Computed values

At the LAK on r²SCAN geometries level, an O atom (bonded to 2 In and 1 Ga at 1.84 to 2.30 Å) in a-InGaZnO4 at a low density of 4.75 g/cm³ (pristine, quenched model 1) (remark: such values missed their lab check; a learned potential made the glass; the sign means little, as η is near 1) shows a quadrupole coupling C_Q of ¹⁷O of -3.94 MHz.